Simulation summary

[ωB97X-D3(BJ)] the transition state of the gas-phase protolysis SiF(OCH3)3 + HF → SiF2(OCH3)2 + CH3OH, singlet path: r_H–O (forming bond) = 1.11 Å, MBO(H···O) for the bond being formed = 0.59
[ωB97X-D3(BJ)] post-reaction complex of the gas-phase protolysis Si(OCH3)3(OH) + H2O → Si(OCH3)2(OH)2 + CH3OH, calculated as a singlet: r(H–O) for the bond made in the reaction = 0.97 Å, Mayer bond order of the H–O bond formed in the reaction = 0.95